Simulation summary

HSE06 gives a Sn substitutional on Si in alpha-quartz SiO2 (total magnetic moment 0 μB for q = 0 and 1 μB for q = -1) (remark: the same atoms are lower as another defect; such values missed their lab check) a relaxation energy in charge state 0, from the equilibrium geometry of charge state -1 of 2.07 eV and a relaxation energy in charge state -1, from the equilibrium geometry of charge state 0 of 1.52 eV.

r²SCAN+rVV10 gives Br/Ge(100), coverage 6.3 Br nm⁻², adsorbed on the clean p(2×2) buckled-dimer reconstruction (1.28 nm² slab cell) a mean QTAIM (Bader) atomic charge in the starting surface, surface Ge subsequently bonded to 1 added Br of 0.07 e, a final-state mean Bader charge of surface germanium bonded to 1 added Br of 0.42 e, an average initial length of the Ge–Ge back bonds left unbroken by the modification, for surface Ge atoms that bond to 1 added Br of 2.500 angstrom and a mean interatomic distance along intact Ge–Ge back bonds in the modified surface, for surface Ge binding 1 added Br of 2.471 angstrom.

transition-state theory on rev-vdW-DF2//r²SCAN+rVV10 predicts that the reaction Ge2H6 → GeH3* + GeH3* on unpassivated, adsorbate-free p(2x2) Si(100) with asymmetric surface dimers (1.18 nm² slab cell, gas phase at 10 Pa) (remark: this method missed its lab check on sticking probabilities; a lower path may exist; other bonds change too; with estimated vibrations) has a log10 of the net rate per site in s⁻¹ at 150 °C, ignoring competing reactions of 1.0, a log10 of the net rate per site in s⁻¹ at 250 °C, ignoring competing reactions of 1.1, a log10 of the net rate per site in s⁻¹ at 350 °C, ignoring competing reactions of 1.3 and a log10 of the net rate per site in s⁻¹ at 450 °C, ignoring competing reactions of 1.4.

ωB97X-D3(BJ) gives gaseous CrO2I2 (name: diiododioxochromium) a Cr Hirshfeld charge of 0.57 e, a Hirshfeld charge on each O atom of -0.24 e and a Hirshfeld charge on each I atom of -0.04 e.

RPBE//r²SCAN+rVV10 predicts that the reaction Si-H* + Hf(NMe2)4 → Si-Hf(NMe2)3* + HNMe2 (ligand exchange on a hydrogen-ended surface) on 4H-SiC(0001), with one H on each top Si atom (0.98 nm² cell) (remark: not checked against measurements; on the hexagonally stacked one of this polytype's two terraces) has an E_ads of the unreacted molecule (negative = bound) of 0.51 eV and a net reaction energy including product desorption, from separated reactants to separated products of 1.42 eV.

r²SCAN+rVV10 gives a gain peak (mostly the antisymmetric C-H stretch of CH3 bonded to N; the lower in wavenumber of 2 such) in the infrared difference spectrum (after less before, reacting groups only, field normal to the surface, 20 cm-1 line width) of the step Hf(NMe2)4 → Hf(NMe2)3* + NMe2* on clean Ru(0001) (1.0 nm² per periodic cell) (remark: such values missed their lab check in r2SCAN+rVV10; the product may have lower forms) a band position (harmonic approximation) of 2992 cm⁻¹.

CCSD(T)//ωB97X-D3(BJ) gives the polar dissociation of an isolated CHFClBr molecule to CHClBr⁺ and F⁻ by electron impact (remark: not checked against measurements) a thermochemical reaction threshold ΔE(0 K) of 9.42 eV.

PBEsol on rescaled r²SCAN geometries predicts that a free-standing 1.12 nm thick (10-10) film of Pd2Si [P-62m] (14 atomic layers, both faces Pd-terminated and cut 0.34 Å above the next Si layer) (remark: this method missed its lab check on elements' work functions) has an electron work function of 4.81 eV.

r²SCAN predicts that Sc3Ni4Si4 [Immm, #71] (crystal structure from r²SCAN, cell edges a, b, c in order of increasing length) has an a-axis ρ₀λ figure of merit in the constant-mean-free-path approximation of 16.6 ×10⁻¹⁶ Ω m², a (ρ₀λ)_b, constant mean free path of 32.7 ×10⁻¹⁶ Ω m², a ρλ along the c axis at constant λ of 21.4 ×10⁻¹⁶ Ω m² and a ρ·λ (constant-MFP model, with ρ taken as 3/Tr σ) of 21.8 ×10⁻¹⁶ Ω m².

RPBE gives a coherent epitaxial Pd film on Ir(100) (remark: the same calculation in r2SCAN+rVV10 missed its lab check on wetting; this method wrongly makes the bulk metal magnetic) an energy per atom to add ML 1, referenced to strain-free bulk metal (negative if wetting) of -0.53 eV, a ΔE per atom for adding monolayer 2 from unstrained bulk metal of -0.02 eV, a ΔE per atom for adding monolayer 3 from unstrained bulk metal of 0.05 eV and an areal energy cost of depositing the first monolayer from the bulk metal (negative if favorable) of -1.12 J m-2.

r²SCAN ΔSCF predicts that amorphous Ga2O3 (pristine structure from quench run 3) (remark: such values missed their lab check; a learned potential made the glass) has a change in the average O 1s − Ga 2p binding energy difference relative to crystalline β-Ga2O3 of -0.08 eV.

PBEsol + Boltzmann transport with a constant mean free path gives TaB [Cmcm, #63] (structure optimized with r2SCAN, axes chosen so that b > a > c) (remark: the same calculation in r2SCAN missed its lab check) an initial slope dρ_H/dB of the ordinary Hall resistivity for B ∥ a at 295 K (negative if electron-like) of -5.42 ×10⁻¹⁰ m³/C, a low-field ordinary Hall constant at 295 K for a field applied along the b direction (positive if hole-like) of -3.99 ×10⁻¹⁰ m³/C, an ordinary Hall coefficient R_0 in the low-field limit (T = 295 K, H ∥ c, negative for electrons) of -8.55 ×10⁻¹⁰ m³/C and a 295 K ordinary Hall coeff. (low field, avg. over directions, − for electrons, + for holes) of -5.99 ×10⁻¹⁰ m³/C.

r²SCAN predicts that vacancy-mediated migration of Si in MoN [Pnma, #62] (on the Mo site, paired with a V_Mo, axes b < c < a) (remark: a structure wasn't relaxed in its final electronic state) has a Bader atomic charge of silicon in the transition-state configuration of 2.45 e, a magnetic moment of Si at the transition state of 0.0 μB, a relaxation volume at the saddle point of -2.1 Å³ and a minimum Si-N distance at the transition state of 1.78 angstrom.

r²SCAN with semicore states gives a Ga atom (bonded to 4 O at 1.83 to 1.86 Å) (the lower in coupling of 2 such) in amorphous phase of In-Ga-Zn-O with 2:3:1 cation stoichiometry (pristine structure from quench run 1) (remark: such values missed their lab check; a learned potential made the glass) a ⁷¹Ga C_Q of -17.8 MHz.

ωB97M-V//ωB97X-D3(BJ) gives the gas-phase dissociative electron attachment e⁻ + WO2Cl2 → WOCl2⁻ + O (remark: not checked against measurements) a thermochemical reaction threshold ΔE(0 K) of 4.83 eV.

LAK ΔSCF on r²SCAN geometries predicts that an O atom (of a hydroxyl; neighbours Ga at 1.98 Å (which has 4 O), Zn at 2.07 Å (5 O), Zn at 2.10 Å (4 O); H at 0.975 Å; 0.97 Å from the defect) at interstitial H (charge -1; as a hydroxyl; nearest metals Ga at 2.4 Å, Zn at 2.5 Å, Zn at 2.6 Å, Zn at 2.7 Å and Ga at 2.9 Å) in amorphous In-Ga-Zn oxide (In:Ga:Zn = 1:3:6) (remark: a learned potential made the glass; metals trap two of the electrons, and in HSE06 such forms are almost never as stable as charge +1; includes a lasting rearrangement of the glass; without the cell's charged background, about 0.2 eV higher per unit of positive charge) has a ΔBE(O 1s) relative to the O mean in the defect-free film of 2.24 eV.

LAK predicts that N on O's site in a stack of amorphous SiO2 between Ru(0001) electrodes with 1.1 more O per nm² (1.2 Å from the electrode's outer plane at interface 1, at a site bonded to 1 Ru + 1 Si, 10.5×10¹³ per cm²) (remark: one site in one model; the defect moves or rebonds away from this site; not checked against measurements) has an E_f at the electrode's E_F (N2 and O2 molecule references) of 2.17 eV.

HSE06 gives CsAgCl3 [I4/mmm, #139] (r2SCAN-relaxed structure) (remark: without dispersion, so weakly bound layers or chains may lie too far apart) a ballistic conductance per unit area across the (001) plane of 0.0503 ×10¹⁵ S/m², a ballistic conductance per unit area across the (100) plane of 0.116 ×10¹⁵ S/m², a ballistic conductance per unit area across the (110) plane of 0.112 ×10¹⁵ S/m², a ballistic conductance per unit area across the (101) plane of 0.107 ×10¹⁵ S/m² and a ballistic conductance per unit area across the (111) plane of 0.111 ×10¹⁵ S/m².

r²SCAN on r²SCAN+rVV10 geometries gives an F atom (bonded to Si; F-Si 1.63 Å; one of 2 alike) of intact adsorbed SiF4 on amorphous InGaZnO4 surface with OH at an areal density of 6.9 nm⁻² (at a coverage of 0.86/nm²) (remark: one small patch, and a learned potential made the glass; the surface is metastable, as it has a lower form; a bond of the surface opens) a ground-state partial charge on F from Bader analysis of -0.84 e, a Bader charge on core-ionised F, counting the hole's positive charge of -0.01 e, a Bader electrons gained by the adsorbate upon core-hole creation (overestimates the charge transfer) of 0.13 and a max–min spread in initial-state F 1s chemical shifts among like atoms of 0.66 eV.

PBEsol on r²SCAN+rVV10 geometries predicts that a rutile TiO2 supercell (12 formula units) containing 1 oxygen vacancy and 2 Dy substituting for Ti (lowest-energy configuration in the search, zero-stress geometry, symmetry P1, a ≤ b along the parent rutile axes) (remark: not checked against measurements; the rutile cell is partly reconstructed; the rutile cell can't hold a distortion that may lower it) has a mean Born effective charge Z*_aa of O of -2.69 e, an average Born effective charge of O along the b axis of -2.71 e and a mean oxygen Born dynamical charge along c of -3.12 e.

rev-vdW-DF2 predicts that Cl substituting for Sc at the coincidence interface of Al3Sc(111) with two sheets of graphene (one solute in every 0.87 nm², 3:16 surface cells coincident, 30° twist, graphene lattice strained by 1.8% and 1.8%) (remark: the same calculation in r2SCAN missed its lab check; an idealized interface, with no sites tried inside the graphene) has a ΔW_sep per solute atom (Rice-Wang), solute on the Al3Sc fracture surface, negative for embrittlement of -0.44 eV.

HSE06 predicts that nickel adatom on a single layer of GaS in vacuum, with no substrate (remark: not checked against measurements) has a binding energy of the free neutral atom to the sheet (positive if bound) of 1.70 eV.

r²SCAN+rVV10//rev-vdW-DF2 predicts that an adlayer of CH3C on Mo(111) (1.2 nm² cell) has an E_f per adsorbate at 0.8 nm⁻² (average, referenced to CH4(g) and H2(g)) of 1.23 eV, an E_f per adsorbate at 1.7 nm⁻² (average, referenced to CH4(g) and H2(g)) of 1.07 eV, an E_f per adsorbate at 3.3 nm⁻² (average, referenced to CH4(g) and H2(g)) of 1.05 eV, an E_f per adsorbate at 4.2 nm⁻² (average, referenced to CH4(g) and H2(g)) of 1.05 eV, an E_f per adsorbate at 5.8 nm⁻² (average, referenced to CH4(g) and H2(g)) of 1.06 eV and an E_f per adsorbate at 6.7 nm⁻² (average, referenced to CH4(g) and H2(g)) of 1.26 eV.

r²SCAN gives wurtzite AlN alloyed with Ga at 83.3% of the cation sites (single-domain, fully relaxed Ga40Al8N48 supercell, one special quasi-random structure) (remark: not checked against measurements) an e33 of 0.81 C m⁻², an e31 of -0.43 C m⁻², an e15 of -0.30 C m⁻² and an effective thin-film piezoelectric coefficient e31,f of -0.63 C m⁻².

r²SCAN with semicore states gives an O atom (bonded to 2 In and 2 Ga at 1.89 to 2.24 Å) in amorphous In-Ga-O with In:Ga = 1:2 (pristine structure from quench run 1) (remark: such values missed their lab check; a learned potential made the glass) a ¹⁷O QCC (C_Q) of 3.11 MHz.

r²SCAN-D4//ωB97X-D3(BJ) gives the formation of CoHCl(CO)3 from Co(CO)3 and HCl by gas-phase oxidative addition (remark: the same calculation in ωB97M-V missed its lab check on activation energies) a Δ‡H at 298 K (doublet PES, referenced to separated reactants) of -26.9 kJ mol⁻¹.

ωB97X-D3(BJ) predicts that gaseous SiF(SH)⁺ (doublet, cation of: fluoro(sulfanyl)silicon) has an internuclear separation R(Si–F) of 1.552 angstrom, an internuclear separation R(Si–S) of 2.050 angstrom and a ∠F–Si–S of 117 degrees.

HSE06-D3(BJ)//r²SCAN+rVV10 gives the reaction Zr* + 4 F* + 2 Zn(C2H5)2(g) → Zr vacancy + ZrF2(C2H5)2(g) + 2 ZnF(C2H5)(g) at a top Zr atom (originally bonded to already come out onto the surface, 6.4 Å from its site, and has 6 F) on fluorinated monoclinic ZrO2(-111), with 18.0 F per nm² (in a rebuilt form of the surface, 1.33 nm² cell) (remark: r2SCAN+rVV10 missed its lab check on which materials etch; the surface has many rebuilt forms, and lower ones may exist; the surface is metastable, as it has a lower form) a net reaction energy per atom removed of 4.81 eV.

r²SCAN ΔSCF on r²SCAN+rVV10 geometries predicts that an F atom (in C4F5; bonded to C; F-C 1.30 Å; one of 2 alike) of reacted hexafluorobutadiene (split into C4F5 (on Hf and O) and F (on Hf)) on bare monoclinic-phase HfO2 (-111) substrate (at a coverage of 0.76/nm²) (remark: its lab check passed, but had no case like this; other products may be lower) has a binding energy E_b of the fluorine 1s level with respect to the vacuum level of the surface without adsorbates (calibrated to one measured line) of 693.67 eV.

rev-vdW-DF2 predicts that the reaction Co(acac)* + H* → Co* + Hacac* on Co(0001) (Hacac: acetylacetone (enol), acac: acetylacetonate) (remark: this method puts whole depositions too far uphill) has a reaction energy with each species adsorbed separately of 0.79 eV.

rev-vdW-DF2 gives the Mn(CO)5Br crystal (molecular crystal, orthorhombic, sp. gr. Pnma, 4 f.u. per unit cell) (remark: this method missed its lab check on differences between like compounds; melting and decomposition are ignored; this method overstates metal-organics' vapor pressures, on average over tenfold; this functional's sublimation energies depend on the pseudopotentials) a log10(p_vap/Pa) at -25 °C of -0.1, a log10(p_vap/Pa) at 25 °C of 2.5, a log10(p_vap/Pa) at 75 °C of 4.4 and a sublimation point at 1 Torr of 289 K.

rev-vdW-DF2 predicts that SiH3_ads → SiH2_ads + H_ads on silicon-terminated tetragonal MoSi2(112) (remark: not checked against measurements) has a reaction energy with each species adsorbed separately of -0.35 eV.